When RbScTe2 (R-3m) (-1% uniaxial strain along [1-100]) is calculated with PET-OMat-S (machine-learned potential), the strain energy is 0.473 meV atom⁻¹ and the uniaxial tensile stress (negative in compression) is -0.430 GPa. When SrTiBr6 (R-3m) is calculated with DFT (r2SCAN), the E_f is -1.81 eV atom⁻¹. When strontium aluminum niobium oxide (Sr2AlNbO6) (Fm-3m) (biaxially strained by +3% in the (111) plane) is calculated with LC-ωPBE, the calculated E_g is 9.81 eV. When barium sulfide (BaS) (P63/mmc) is calculated with evGW0@PBEsol, the calculated direct band gap is 3.603 eV. In experiments on BaS (NaCl structure, Fm-3m), the smallest direct gap is 3.94 eV (2 K, at X). We ran DFT-PBEsol on CuAu2In intermetallic (P4/mmm) and found that its average DOS within approximately ±0.2 eV of the Fermi level is 0.291 states/eV per atom, its average Fermi velocity is 11.84 10⁵ m/s, its Hill-averaged shear modulus G_H is 26.15 GPa, its Hill-averaged Young's modulus is 73.80 GPa, its elastic constant C11 is 168.2 GPa and its elastic constant C12 is 107.5 GPa. We ran DFT-PBEsol on lanthanum manganese iron oxide (La2MnFeO6) (R-3) and found that its E_f is -2.60 eV atom⁻¹. We ran DFT (LDA) on Rb2AuBi intermetallic (Cmcm) and found that its lowest q = 0 optical phonon frequency ν_opt (minus sign if imaginary) is 28.37 cm⁻¹. When hafnium indium nitride (Hf3InN4) (Pm-3m) is calculated with DFT-PBEsol, the E_f is -1.31 eV atom⁻¹. When ruthenium boride (RuB) (P-6m2) is calculated with AM05, the V/N is 9.9 Å³ per atom. We ran r²SCAN+D3(BJ) on potassium hafnium iodide (K2HfI6) (R-3) and found that its E_f is -1.61 eV atom⁻¹. When AuGa2AlSb4 (C2/m) is calculated with r²SCAN+SOC, the E_f is 0.06 eV atom⁻¹. When iridium germanide (IrGe2) (Pnnm) is calculated with PET-OMat-S (machine-learned potential), the V/N is 17.6 Å³ per atom. When titanium niobium gallium nitride (Ti3NbGa2N2) (P3m1) is calculated with DFT (r2SCAN), the average DOS within approximately ±0.2 eV of the Fermi level is 0.472 states/eV per atom. We ran MEAM (force field) on V4Ni (C2/m) (+1.5% biaxial strain in the (001) plane) and found that its V/N is 13.2 Å³ per atom. We ran DFT-PBEsol on Cu3Ga2Al intermetallic (P4/mmm) and found that its average DOS within approximately ±0.2 eV of the Fermi level is 0.260 states/eV per atom, its elastic constant C11 is 134.3 GPa, its elastic constant C12 is 121.3 GPa, its elastic constant C13 is 90.41 GPa, its elastic constant C33 is 228.4 GPa and its elastic constant C44 is 73.55 GPa. We ran DFT-PBEsol on silver manganese indium telluride (AgMnInTe3) (P1) (biaxially strained by +1.5% in the (100) plane) and found that its maximum phonon frequency at Γ (simulation cell) is 199.8 cm⁻¹, its maximum site-projected spin moment is 4.152 μ_B, its strain energy is 2.141 meV atom⁻¹ and its half-trace of the in-plane stress tensor (compression negative) is 0.726 GPa.